a free-standing (111) film of 5 cation layers cut from polar orthorhombic (Pca21) ZrO2 (polar axis c, with 3 H2O taken up on each face per 46 Å² cell) was studied in r2SCAN+rVV10 (remark: not checked against measurements), where its mean bond distance from O to its 3 nearest-neighbor cations at the surface the polarization points toward equals 2.13 Å, its average Bader charge on O atoms bonded to 3 cations at the positively polarized surface equals -1.33 e, its mean bond distance from O to its 4 nearest-neighbor cations at the surface the polarization points toward equals 2.21 Å, its average Bader charge on O atoms bonded to 4 cations at the positively polarized surface equals -1.35 e, its ⟨d(M–OH)⟩ for OH bound to 1 cation on the P+ face equals 2.10 Å and its mean q_Bader of OH bound to 1 cation (P+ surface) equals -0.69 e.